DFT results

Formula  Space group  System  Functional  Remark  Substitution energy [eV]
TaIr  Pmma  Pb_Ir (site 2 of 2), substitution level 1/12  DFT-HSE06  doubtful: it includes the strain energy of another functional's geometry  3.15